## Sn2GeSi in #156, substitutional antimony on the silicon site (next to 4 Sn), 1 in 8
r2SCAN results
substitutional energy: 0.31 eV

## TiHfCSi in #26, substitutional boron on the carbon site, 1 in 8
PBE results
substitutional energy: -1.33 eV